Calculated properties

We ran DFT-PBE on HfNbGe$_4$ (F222, #22) and found that its average DOS within approximately ±0.4 eV of the Fermi level is 0.320 states/eV per atom.
We ran DFT-PBE on cadmium incorporated on the aluminum sublattice (CdAl) in AlCu (R-3m, #166) (1 in every 16 substituted) and found that its average DOS within approximately ±0.4 eV of the Fermi level is 0.302 states/eV per atom.
When Ge substituting for Al (next to 8 Al and 4 Cu) in Cu2Al3 (I4/mmm) (1 in 15) is calculated with DFT-PBEsol, the average DOS within approximately ±0.4 eV of the Fermi level is 0.324 states/eV per atom.
When ZrAl3-type Pd$_3$Tl (I4/mmm, #139) is calculated with rSCAN, the average DOS within approximately ±0.4 eV of the Fermi level is 0.394 states/eV per atom.
When a neutral selenium-site vacancy (VSe) (site 8 of 8) in TaWMo$_2$Se$_8$ (P3m1, #156) (supercell size: 36 atoms) is calculated with GFN1-xTB (tight binding), the average DOS within approximately ±0.4 eV of the Fermi level is 0.322 states/eV per atom.
We ran DFT (LDA) on MoGeSi (I4mm, #107) and found that its average DOS within approximately ±0.4 eV of the Fermi level is 0.199 states/eV per atom.
We ran r2SCAN+rVV10 on a neutral selenium-site vacancy (VSe) (next to 3 W) in HfWS$_2$Se$_2$ (P3m1, #156) (supercell size: 24 atoms) and found that its average DOS within approximately ±0.4 eV of the Fermi level is 0.238 states/eV per atom.
When L12 Zr$_3$Al is calculated with DFT-PBEsol, the average DOS within approximately ±0.4 eV of the Fermi level is 0.835 states/eV per atom, the isotropically averaged Drude plasma energy is 3.787 eV, the orientationally averaged ρλ figure of merit is 14.63 10⁻¹⁶ Ω m² and the ΔE$_{mix}$ vs. Fm-3m Zr and Fm-3m Al is -340.6 meV per atom.
We ran DFT-PBEsol on a neutral titanium-site vacancy (VTi) in TiZnGa$_2$ (P4/mmm, #123) (supercell size: 32 atoms) and found that its average DOS within approximately ±0.4 eV of the Fermi level is 0.368 states/eV per atom.
We ran DFT-PBEsol on a neutral Nb-on-Mo antisite in NbMo2 (P-3m1) (27-atom cell) and found that its average DOS within approximately ±0.4 eV of the Fermi level is 0.570 states/eV per atom.
When aluminum incorporated on the iridium sublattice (AlIr) in alpha-sodium iridate (with 16.7% aluminum) is calculated with DFT (LDA) (remark: doubtful), the average DOS within approximately ±0.4 eV of the Fermi level is 0.510 states/eV per atom, the spin polarization ratio near the Fermi energy is -13.90 % and the total spin moment per cell is 2.823 Bohr magnetons.
We ran PBE+D3(BJ) on a neutral bromine self-interstitial (Br$_{\mathrm{i}}$) in RuIrBr$_6$ (P-31m, #162) (supercell size: 24 atoms) and found that its average DOS within approximately ±0.4 eV of the Fermi level is 0.313 states/eV per atom.
We ran DFT-r2SCAN on molybdenum incorporated on the tantalum sublattice (MoTa) in TiTaCo$_6$ (P4/mmm, #123) (1 in every 4 substituted) and found that its average DOS within approximately ±0.4 eV of the Fermi level is 0.846 states/eV per atom.
When a neutral tungsten-site vacancy (VW) in WAs$_2$ (tungsten diarsenide) (C2/m, #12) (supercell size: 36 atoms) is calculated with DFT-r2SCAN, the average DOS within approximately ±0.4 eV of the Fermi level is 0.371 states/eV per atom.
We ran r2SCAN+D4 on a neutral Ga vacancy in LaGa2 (P6/mmm) (24-atom cell) and found that its average DOS within approximately ±0.4 eV of the Fermi level is 0.568 states/eV per atom.
We ran DFT-PBE on In2B2AsP3 (Fmm2) and found that its average DOS within approximately ±0.4 eV of the Fermi level is 0.078 states/eV per atom and its mixing energy relative to InBAs$_2$ and InBP$_2$ in the P-4m2 structure is 2.964 meV per atom.